- Ir(C2H4)2Cp adsorbed on Ir(211) precovered with 1.6 (Cp) per nm², 1.82 nm² cell: r2SCAN+rVV10//rev-vdW-DF2 (remark: the same calculation in rev-vdW-DF2 missed its lab check on clean surfaces) formation energy (against Ir(C2H4)2Cp(g)) -3.60 eV, weakening of adsorption relative to the clean surface (positive if weaker) 2.03 eV